{"formula": "InAl3PAs3", "sg": "R3m", "case": "(11-20) surface, 6.1 Å film", "xc": "PBEsol", "electron affinity [eV]": 5.01}
{"formula": "Mg2Cd3S3Se2(100)", "sg": "Imm2", "case": "4.2 Å film", "xc": "r2SCAN", "electron affinity [eV]": 3.37}
{"formula": "HgZn2SSe2(100)", "sg": "I-4m2", "case": "6.0 Å film", "xc": "PBEsol", "electron affinity [eV]": 4.21}
{"formula": "KHgSe(001)", "sg": "C2/m", "case": "21.7 Å film", "xc": "HSE06@PBE", "electron affinity [eV]": 2.29}
{"formula": "BaCuCrTe3(010)", "sg": "P21/m", "case": "4.2 Å film", "xc": "optB88-vdW", "electron affinity [eV]": 4.35}
{"formula": "In3Ga5Se4S4", "sg": "Pm", "case": "2D form, 1 layer", "xc": "rVV10", "remark": "doubtful", "electron affinity [eV]": 4.56}
{"formula": "LiCNS(010)", "sg": "Pnma", "case": "9.1 Å film", "xc": "PBEsol", "electron affinity [eV]": 2.38}
{"formula": "Cs3F2Cl", "sg": "P-3m1", "case": "(11-20) surface, 11.0 Å film", "xc": "LDA", "electron affinity [eV]": 1.46}
{"formula": "Cd5S4Se(100)", "sg": "I-4", "case": "13.9 Å film", "xc": "HISS+SOC", "electron affinity [eV]": 4.63}
{"formula": "BaSrCrO4(110)", "sg": "P21/m", "case": "8.0 Å film", "xc": "r2SCAN+rVV10", "electron affinity [eV]": 1.34}
{"formula": "In5P3As2(100)", "sg": "C2", "case": "14.1 Å film", "xc": "EV93", "electron affinity [eV]": 2.96}
{"formula": "RbLiZnO2", "sg": "I-4m2", "case": "(100) surface, 7.0 Å film", "xc": "HISS", "electron affinity [eV]": 1.86}
{"formula": "Cs2YbCl4(100)", "sg": "I4/mmm", "case": "10.6 Å film", "xc": "r2SCAN", "electron affinity [eV]": 0.93}
{"formula": "Zn2GaNO2(100)", "sg": "Cmc21", "case": "14.4 Å film", "xc": "r2SCAN", "electron affinity [eV]": 3.99}
{"formula": "H2InPO5", "sg": "P-1", "case": "(001) surface, 13.0 Å film", "xc": "HSE06", "electron affinity [eV]": 3.24}
{"formula": "Ag2CdP2S6", "case": "neutral phosphorus-on-silver antisite defect (PAg) in a sheet, 33-atom cell", "xc": "vdW-DF2", "remark": "doubtful", "electron affinity [eV]": 4.37}
{"formula": "Hg3ZnS4", "case": "(010) film, about 8 Å thick (on the ordered crystal's own axes)", "xc": "LDA", "electron affinity [eV]": 4.77}
{"formula": "Bi2S2Se(010)", "sg": "Immm", "case": "13.8 Å film", "xc": "LDA", "electron affinity [eV]": 4.71}
{"formula": "RbGaPH(11-20)", "sg": "P3m1", "case": "7.9 Å film", "xc": "HISS", "electron affinity [eV]": 1.52}
{"formula": "BeCu2I4(101)", "sg": "I-42m", "case": "15.8 Å film", "xc": "WC", "electron affinity [eV]": 2.98}
{"formula": "BaVNiAs2(100)", "sg": "I-4m2", "case": "4.0 Å film", "xc": "HSE06", "electron affinity [eV]": 3.79}
{"formula": "Bi2SSe2", "case": "2D form", "xc": "r2SCAN", "remark": "doubtful", "electron affinity [eV]": 5.28}
{"formula": "Rb4BeP2", "case": "(11-20)-oriented slab, about 9 Å thick (on the ordered crystal's own axes)", "xc": "HSEsol", "electron affinity [eV]": 1.93}
{"formula": "scheelite-type potassium tetraoxotechnetate(VII)", "case": "(001) face, 12.6 Å film", "xc": "PBEsol", "electron affinity [eV]": 4.27}
{"formula": "LaPbO2Cl(001)", "sg": "P21/m", "case": "15.8 Å film", "xc": "PBEsol+D3", "electron affinity [eV]": 1.85}
{"formula": "Sb2SSeTe", "sg": "Cm", "case": "2D form, 1 layer", "xc": "r2SCAN+D3(BJ)", "remark": "doubtful", "electron affinity [eV]": 4.84}
{"formula": "MgB2C2(001)", "sg": "Pnnm", "case": "6.9 Å film", "xc": "PBEsol+D3(BJ)", "electron affinity [eV]": 3.80}
{"formula": "Ga2TeSe", "case": "neutral selenium vacancy (VSe) in a sheet, 32-atom cell", "xc": "HISS", "remark": "doubtful", "electron affinity [eV]": 4.43}
{"formula": "BaAuBiSe3", "sg": "P21/m", "case": "(010) surface, 6.4 Å film", "xc": "PBEsol", "remark": "doubtful: the cells may differ in a second way, such as a distortion that only some of them made, so their differences needn't come from the stated change", "electron affinity [eV]": 3.54}
{"formula": "KIO2F2 (potassium difluorodioxoiodate)", "sg": "Pca21", "case": "(100) face, 4.1 Å film", "xc": "HSE06", "electron affinity [eV]": 2.12}
{"formula": "YAlN2", "sg": "Pna21", "case": "(100) surface, 11.9 Å film", "xc": "HISS+SOC", "electron affinity [eV]": 1.32}
{"formula": "In2Ga3AsSb4(100)", "sg": "Imm2", "case": "6.6 Å film", "xc": "HSE06", "electron affinity [eV]": 4.38}